transition-state theory on rev-vdW-DF2//r2SCAN+rVV10 run on amorphous Ta2O5 with 4.7 OH per nm², tetrakis(dimethylamido)hafnium adsorbed on a full inhibitor layer of acetic acid (bound by AcOH + OH* → C2H3O2* + H2O; 3.9 per nm²), less one molecule per cell,, 1.27 nm² cell (remark: not checked against measurements; one patch of a glass that a learned potential made; the slab has a lower form; with estimated vibrations) finished: log10 of the rate constant of molecular desorption in s⁻¹ (150 °C) = 12.3
r²SCAN run on Ti2N (dititanium nitride) (P4_2/mnm), vacancy-mediated migration of tin, Ti sublattice, paired with V_Ti, rich limits at the elemental references or the onset of spontaneous vacancy formation, other compounds not considered (remark: this method missed its lab check; diffusion in real samples may be far faster) finished: activation energy of diffusion with equilibrium vacancies (Ti-rich) = 4.81 eV, activation energy of diffusion with equilibrium vacancies (N-rich) = 2.60 eV
LAK on r2SCAN geometries run on amorphous indium gallium zinc oxide with an atomic ratio of In:Ga:Zn = 5:1:3, Zn atom (bonded to 5 O; 3.82 Å from the defect) at an O vacancy (charge +2; the missing O was bonded to 3 In and 1 Ga; nearest metals In at 2.3 Å, In at 2.3 Å, Ga at 2.5 Å, In at 2.6 Å and In at 3.4 Å) (remark: such values missed their lab check; a learned potential made the glass) finished: quadrupole coupling C_Q of ⁶⁷Zn = -7.4 MHz
ωB97M-V//r2SCAN+rVV10 run on OH-covered a-InGaZnO4 with 6.9 OH nm⁻², reaction O-H* + HfCl4 → O-HfCl3* + HCl (first ligand exchange), surface supercell of 1.16 nm² (remark: r2SCAN+rVV10 missed its lab check on barriers; one patch of a glass that a learned potential made) finished: transition-state energy (relative to the separated reactants) = -1.53 eV, reverse barrier (from the adsorbed products) = 0.41 eV
HSE run on tetragonal (P42/nmc) HfO2 with Sn on 6.25% of the cation sites and uncompensated vacancies on 1.56% of the O sites, stress-free, one quasi-random Hf30Sn2O63 cell (remark: not checked against measurements; the tetragonal cell is distorted, and is tetragonal only on average) finished: theoretical band gap (counting any defect levels) = 4.08 eV
PBEsol on HSE06 geometries run on HfO2 film on the Si(001) substrate, Si dangling bond (backed by two Si and one O) (charge -1; 0.3 Å into the Si from the interface; nearest its centre are Si at 0.0 Å, O at 1.7 Å and Si at 2.4 Å) in a stack (remark: atoms' shifts narrowly missed their lab check; one small model of the interface) finished: initial-state Si 2p binding-energy shift caused by the defect (one atom 0.0 Å from the defect's centre) = -0.83 eV, initial-state O 1s binding-energy shift caused by the defect (one atom 1.7 Å from the defect's centre) = -0.53 eV, initial-state Si 2p binding-energy shift caused by the defect (mean over 2 atoms 2.4 Å from the defect's centre) = -0.38 eV, initial-state O 1s binding-energy shift caused by the defect (one atom 3.2 Å from the defect's centre) = -0.13 eV, initial-state Si 2p binding-energy shift caused by the defect (one atom 3.3 Å from the defect's centre) = -0.31 eV, initial-state O 1s binding-energy shift caused by the defect (one atom 3.6 Å from the defect's centre) = -0.10 eV
PBE0-D3(BJ)//ωB97X-D3(BJ) run on gas-phase dissociative ionization e⁻ + Ni(vtms)(CO)2 → Ni(vtms)(CO)⁺ (rearranged) + CO + 2 e⁻, vtms: vinyltrimethylsilane (remark: not checked against measurements; the double hybrid and the other functionals disagree) finished: thermochemical threshold energy at 0 K = 8.15 eV
HSE06-D3(BJ)//r2SCAN+rVV10 run on amorphous SiO2 film surface with an areal OH density of 4.1/nm², reaction [C2H3O2]* + HfCl4 → Cl* + [C2H3O2]HfCl3 at a full inhibitor layer of acetic acid (bound by AcOH + OH* → C2H3O2* + H2O; 3.4 per nm²), supercell area of 1.45 nm² (remark: not checked against measurements; one patch of a glass that a learned potential made; the separated products may be too high; the slab has a lower form) finished: reaction energy (from the separated reactants to the separated products) = 0.09 eV
HSE06 on r2SCAN geometries run on amorphous indium gallium zinc oxide with an atomic ratio of In:Ga:Zn = 4:2:3, O atom (bonded to 3 In and 1 Ga; 2.93 Å from the defect) at an O vacancy holding one H (charge +1; as H on metal; the missing O was bonded to 2 In and 1 Ga; nearest metals Ga at 1.6 Å, In at 2.1 Å, In at 2.9 Å, In at 3.1 Å and Ga at 3.2 Å) (remark: such values missed their lab check; a learned potential made the glass) finished: quadrupole coupling C_Q of ¹⁷O = -2.94 MHz
PBE0-D3(BJ)/SMD//B3LYP-D4 run on aqueous cleavage of the Ge-Si bond of Ge(OSiH3)(SiH3)2-SiH3 (a cluster model of SiGe under its native oxide) by HF, extra explicit H2O: 3, etchant: 1 mol/L, pathway: direct, no adduct (remark: this method missed its lab check; ωB97M-V's barriers for Ge and SiGe are far above those from measured etch rates) finished: Gibbs energy barrier at 25 °C (largest rise from the reactants or any minimum reached first) = 154.7 kJ/mol, log10 of the Eyring rate per bond in s⁻¹ (25 °C, 1 mol/L of etchant) = -14.3
ωB97M-V/SMD//B3LYP-D4 run on splitting of Si(OH)3-OSiH3 (model cluster for SiO2) at its Si–O bond by the HF2⁻ anion together with the NH4⁺ cation in aqueous medium, associative route in 1 M pre-associated etchant with 3 extra explicit solvent waters (remark: this method missed its lab check) finished: Gibbs energy barrier at 25 °C (largest rise from the reactants or any minimum reached first) = 49.9 kJ/mol, log10 of the Eyring rate per bond in s⁻¹ (25 °C, 1 mol/L of preassociated etchant) = 4.0
DD-r2SCAN run on monoclinic hafnium dioxide, substitutional magnesium on the hafnium site, total spin moment of 1 μB in the -1 charge state and 0 μB in the -2 charge state (remark: one charge is never the lowest (negative U); such values missed their lab check) finished: effective phonon energy (charge -1, along the -1/-2 configuration coordinate) = 30 meV, relaxation energy (charge -2, from the geometry of charge -1) = 1.48 eV, Huang Rhys factor (charge -2, from the geometry of charge -1) = 40, effective phonon energy (charge -2, along the -1/-2 configuration coordinate) = 33 meV, emission width at 0 K (electron capture at charge -1) = 0.57 eV
HSE06 on r2SCAN+rVV10 geometries run on polar Pca2₁ HfO2 containing Cd on 6.25% of cation sites together with compensating O-site vacancies on 3.12% of O sites, unstressed, one Hf30Cd2O62 SQS, +P to −P along the lowest unconstrained path located, 32 f.u. switched finished: theoretical band gap (at the transition state) = 4.66 eV
binary-encounter-Bethe (BEB) theory on Hartree-Fock orbitals with an ωB97M-V threshold run on gaseous SiHClBr2, name: dibromochlorosilane (remark: not checked against measurements) finished: peak total electron-impact ionization cross section = 13.5 Å², electron energy at the peak of the ionization cross section = 66 eV
LC-ωPBE-D3(BJ)/SMD//B3LYP-D4 run on the aqueous cleavage of the Hf-O bond of Hf(OH)3-OZr(OH)3 (a cluster model of doped or mixed HfO2) by H3PO4, 3 further explicit waters, etchant at 1 mol/L, a path on which the metal first binds the new group (remark: this method missed its lab check; includes the metal's uptake of water; the metal may hold too few waters; forms with a further bridge, which can be much lower, were left out) finished: Gibbs energy of the third intermediate relative to the separated reactants (with the bond whole and a new group other than water on the metal, 25 °C) = -144.5 kJ/mol, Gibbs energy of the fourth intermediate relative to the separated reactants (with the bond whole and a new group other than water on the metal, 25 °C) = -99.8 kJ/mol, Gibbs energy of the product complex relative to the separated reactants (25 °C) = -59.1 kJ/mol
HSE run on 4H-carborundum (P6_3mc), oxygen at an interstitial site, 4H polytype, charge -1, spin 1/2, about Cs symmetry, nucleus: C with 4 Si at 1.89 to 1.90 Å, 3.52 Å from the atom with the most spin, mean of 2 alike (remark: this charge is never the stable one; probably depends on the cell's size) finished: isotropic ¹³C hyperfine coupling a = 40.8 MHz, axial ¹³C hyperfine coupling b (A∥ = a + 2b) = 0.13 MHz, net spin on the atom (in its Voronoi cell) = 0.008 electrons, net s spin on the atom (in its PAW sphere) = 0.005 electrons
r2SCAN with semicore states run on amorphous indium gallium zinc oxide with an atomic ratio of In:Ga:Zn = 2:3:1, O atom (bonded to 1 In and 2 Ga at 1.86 to 2.21 Å), quenched sample no. 2, free of defects (remark: such values missed their lab check; a learned potential made the glass) finished: quadrupole coupling C_Q of ¹⁷O = 4.91 MHz
r2SCAN+rVV10 run on RuCpEt(CO)2 adsorbed on bare Cu2O(111), molecular adsorption, coverage 0.81 nm⁻² (remark: the surface is metastable, as it has a lower form) finished: deformation energy of the surface = 0.59 eV, deformation energy of the adsorbate = 0.52 eV, interaction energy of the deformed adsorbate and surface = -2.56 eV, nonlocal dispersion term of the adsorption energy = -0.66 eV
ωB97M-V//ωB97X-D3(BJ) run on gas-phase dissociative ionization e⁻ + C6H5Br → C6H4Br (SMILES Brc1[c]cccc1) + H⁺ + 2 e⁻, parent molecule: bromobenzene finished: thermochemical threshold energy at 0 K = 18.34 eV
ωB97M-V//ωB97X-D3(BJ) run on gaseous [AlH3]2, name: aluminium trihydride dimer finished: vertical ionization energy = 11.11 eV, adiabatic ionization energy = 9.65 eV
RPBE on r2SCAN+rVV10 geometries run on single Al atom on freestanding pristine monolayer 1H-MoS2 (remark: the same calculation in r2SCAN+rVV10 missed its lab check) finished: binding energy (at its deepest site, against the free atom, positive if bound) = 0.99 eV, energy relative to the free atom (at the transition state for passing through) = 2.81 eV
a mean-field microkinetic model on r2SCAN+rVV10//rev-vdW-DF2 (worse than guessing on published processes) run on thermal ALD of CuAl2 on Al-terminated θ-CuAl2(001) from Cu(hfac)(vtms), then Al(N(CH3)2)3, then H2, doses: 10 Pa for 2 s then 100 Pa for 10 s then 100 Pa for 10 s, with 5 s purges, hfac: hexafluoroacetylacetonate, vtms: vinyltrimethylsilane, SiC5H12 (remark: this model missed its lab check; the model has no sink for the precursor's carbon, so any that stays limits growth; saturation is unsure, as dense layers rebuild the surface; no growth of CuAl2, with solid C favoured; that may be false, as this functional puts deposition too far uphill; the co-reactant alone keeps depositing its own metal; not yet steady) finished: net Al growth per cycle (200 °C) = 0.00 atoms/nm², net Cu growth per cycle (200 °C) = 0.00 atoms/nm²
r²SCAN run on AlAs (F-43m), slip by 1/2[1-10] on (111), in the shuffle set, with 2×10²⁰ free holes per cm³ (remark: not checked against measurements) finished: unstable stacking fault energy (also relaxed sideways) = 1134 mJ/m², fraction of the slip at the energy's maximum (also relaxed sideways) = 0.5
CCSD(T)//PBE0-D3(BJ) run on gas-phase reaction SiH2(NEt2)2 + H2O → SiH2(NEt2)(OH) + HNEt2 (remark: not checked against measurements) finished: reaction enthalpy at 298 K = -39.4 kJ/mol
HSE06-D3(BJ) on r2SCAN+rVV10 geometries run on one H atom on free-standing pristine hexagonal bilayer SiO2, at the transition state for passing through finished: net spin moment = 1 μB, theoretical gap between the filled and empty levels at Γ (in a periodic sheet of 84 atoms) = 6.07 eV
LC-ωPBE-D3(BJ)/SMD//B3LYP-D4 run on Ge–Si bond cleavage by aqueous OH⁻ in Ge(OSiH3)2(SiH3)-SiH3 (a cluster model of SiGe beneath its native oxide), explicit solvation by 3 further H2O, 1 mol dm⁻³ etchant, associative mechanism as an alternative to the lowest route found (remark: this method missed its lab check; ωB97M-V's barriers for Ge and SiGe are far above those from measured etch rates) finished: Gibbs energy barrier at 25 °C (largest rise from the reactants or any minimum reached first) = 81.7 kJ/mol
harmonic transition-state theory on rev-vdW-DF2 run on reaction Mo(cyclo[CCHCHCHCH])(Cp)* → Mo(Cp)* + cyclo[CCHCHCHCH]* on Mo(110) (remark: this method missed its lab check on barriers) finished: log10 of the forward rate constant in s⁻¹ (200 °C) = 2.0, log10 of the forward rate constant in s⁻¹ (300 °C) = 3.8, log10 of the forward rate constant in s⁻¹ (400 °C) = 5.1, log10 of the backward rate constant in s⁻¹ (300 °C, per site at unit coverages) = 5.7
GGA-PBEsol run on B2 nickel monoaluminide, substitutional chromium on the nickel site (remark: it may have changed its form; not checked against measurements) finished: change in formation energy at -2% biaxial strain in the (001) plane = 28 meV
HSE run on CaPtAl (Pnma), at the r2SCAN equilibrium geometry, lattice constants ordered b < a < c finished: product ρλ of resistivity and mean free path (constant mean free path, along a) = 17.4 ×10⁻¹⁶ Ω m², product ρλ of resistivity and mean free path (constant mean free path, along b) = 10.1 ×10⁻¹⁶ Ω m², product ρλ of resistivity and mean free path (constant mean free path, along c) = 35.4 ×10⁻¹⁶ Ω m², product ρλ of resistivity and mean free path (constant mean free path, from the conductivity's mean over directions) = 16.2 ×10⁻¹⁶ Ω m²
rev-vdW-DF2 on r2SCAN+rVV10 geometries run on single Ni atom on freestanding pristine monolayer 1H-WSe2 (remark: the same calculation in r2SCAN+rVV10 missed its lab check) finished: binding energy (at its deepest site, against the free atom, positive if bound) = 2.78 eV, energy relative to the free atom (at the transition state for passing through) = -1.29 eV
binary-encounter-Bethe (BEB) theory on Hartree-Fock orbitals with an ωB97M-V threshold run on gaseous SiMe2(SiH3), name: dimethyl(silyl)silicon (remark: not checked against measurements) finished: electron-impact ionization rate coefficient (Maxwellian electrons, kT = 2 eV) = 7.7e-16 m³/s, electron-impact ionization rate coefficient (Maxwellian electrons, kT = 3 eV) = 4.5e-15 m³/s, electron-impact ionization rate coefficient (Maxwellian electrons, kT = 5 eV) = 2.4e-14 m³/s, electron-impact ionization rate coefficient (Maxwellian electrons, kT = 10 eV) = 1.1e-13 m³/s
LAK run on interstitial O in a stack of amorphous Al2O3 between Mo(110) electrodes with 6.2 more O per nm², 3.3 Å inside the electrode from interface 1, 8.9×10¹³ per cm² (remark: one site in one model; not checked against measurements) finished: formation energy at the electrode's Fermi level (against O2 molecules) = -1.03 eV